Simulation summary

With r2SCAN, we obtain for the gallium–oxygen complex (Ga_Al–O_i) in sapphire (Al2O3) (charge +1, C1 symmetry, local vibrational mode: the only one, mainly a stretch of O-O) (remark: its lab check passed, but had no case like this) a harmonic wavenumber of 1135 cm-1, a harmonic wavenumber (¹⁸O in place of ¹⁶O at the defect's O) of 1105 cm-1 and a harmonic wavenumber (¹⁸O in place of ¹⁶O at an O 1.35 Å from the defect's O) of 1104 cm-1.

Calculations on the band of the bend of OH bonded to two Zr (the 2nd highest in wavenumber of 4 such; 4 modes per cell) on hydroxylated (001) surface of monoclinic ZrO2 with 7.5 bridging OH groups per nm² (cell area 1.1 nm²) with HSE06-D3(BJ) (remark: such values missed their lab check in r2SCAN+rVV10) yield a harmonic wavenumber (intensity-weighted mean) of 700 cm-1.

Calculations on the band of the O-H stretch of OH bonded to Si (2 modes per cell) at the reacting site before the step O-SiMe3* + AlCl3 → O-AlCl2* + SiMe3Cl (earlier: SiMe3(NMe2) binds at O-H and loses NMe2 as HNMe2) on α-cristobalite SiO2(101) surface with 4.9 single silanol groups per nm² (cell area 1.6 nm²) with rev-vdW-DF2 (remark: such values missed their lab check in r2SCAN+rVV10) yield a harmonic wavenumber (intensity-weighted mean) of 3644 cm-1.

Calculations on Na on Mg's site next to interstitial H in MgO (space group Fm-3m) (charge 0, Cs symmetry, local vibrational mode: the highest of 3, mainly a stretch of O-H) with RPBE at r2SCAN's lattice yield a harmonic wavenumber of 3490 cm-1.

With rev-vdW-DF2, we obtain for the band of the twist of CH2 bonded to C and Ru (mixed with the rock of CH2 bonded to C and Ru; 2 modes per cell) at the reacting site after the step Ru(dmbd)(CO)3 → Ru(dmbd)(CO)2* + CO* (dmbd = 2,3-dimethylbutadiene) on pristine W(110) slab (cell area 1.1 nm²) (remark: such values missed their lab check in r2SCAN+rVV10; the product may have lower forms) a harmonic wavenumber (intensity-weighted mean) of 752 cm-1.

With PBEsol at r2SCAN's lattice, we obtain for the silicon–lithium complex (Si_As–Li_i) in AsGa (charge 0, C3v symmetry, local vibrational mode: the highest of 4, shared by the defect's Si and Li) a harmonic wavenumber (64-site cell, one k-point) of 441 cm-1.

Calculations on the band of the rock of CH2 bonded to C and N (mixed with the rock of CH3 bonded to C; the lower in wavenumber of 2 such; 2 modes per cell) at the reacting site before the step O-SiH2(NEt2)* + H2O → O-SiH2(OH)* + HNEt2 (earlier: SiH2(NEt2)2 binds at O-H and loses NEt2 as HNEt2) on amorphous InGaZnO4 surface model (OH coverage = 6.9 nm⁻²) (cell area 1.2 nm²) with r2SCAN+rVV10 (remark: such values missed their lab check in r2SCAN+rVV10; one small patch, and a learned potential made the glass) yield a harmonic wavenumber (intensity-weighted mean) of 805 cm-1 and a harmonic wavenumber with D in place of H of 598 cm-1.

Calculations on the nitrogen–vacancy complex (N_P–Va_Ga) in GaP (charge -3, C3v symmetry, local vibrational mode: the highest of 2, 2-fold degenerate) with HSE06 at r2SCAN's lattice yield a harmonic wavenumber (64-site cell, one k-point) of 649 cm-1.

Calculations on the nitrogen–vacancy complex (N_O–Va_O) in zircon-type HfO4Si (charge +3, C1 symmetry, local vibrational mode: the highest of 2, an asymmetric O-N-Si stretch, in a phonon gap) with HSE06 at r2SCAN's lattice (remark: its lab check passed, but had no case like this) yield a harmonic wavenumber of 830 cm-1.

With rev-vdW-DF2, we obtain for the band of the symmetric Si-Cl stretch of Cl bonded to Si (mixed with the Hf-O stretch of O bonded to three Hf and Si; skeletal bend at Si bonded to two Cl, two O and Si; the lower in wavenumber of 2 such; one mode per cell) at the reacting site after the step O-H* + Si2Cl6 → O-Si(SiCl3)Cl2* + HCl (SiCl3 = trichlorosilyl) on hydroxylated m-HfO2(-111) with 2.3 terminal and 2.3 bridging OH groups per nm² (cell area 1.3 nm²) (remark: such values missed their lab check in r2SCAN+rVV10; the product may have lower forms) a harmonic wavenumber of 400 cm-1.

With r2SCAN+rVV10, we obtain for the band of the rock of CH3 bonded to C (mixed with the skeletal bend at CH bonded to two C and N; the 7th highest in wavenumber of 8 such; one mode per cell) at the reacting site after the step SiH3(NiPr2) → SiH3* + NiPr2* on bare Mo(110) (1.1 nm² cell) (remark: such values missed their lab check in r2SCAN+rVV10; the product may have lower forms) a harmonic wavenumber of 416 cm-1 and a harmonic wavenumber with D in place of H of 356 cm-1.

Calculations on C on S's site next to a vacancy of W in 2H-WS2 (space group P63/mmc) (2H polytype, at the measured lattice, charge 0, C1 symmetry, local vibrational mode: the 2nd highest of 6, mainly a stretch of S-C) with PBEsol yield a harmonic wavenumber of 739 cm-1.